Computed values

| formula | symmetry | theory | heat of formation [eV/atom] |
|---|---|---|---|
| Lu$_2$BeB$_2$C$_2$ | Cmmm | DFT (r2SCAN) | -0.52 |
| Tm$_4$MgS$_7$ | Cm | DFT (r2SCAN) | -2.26 |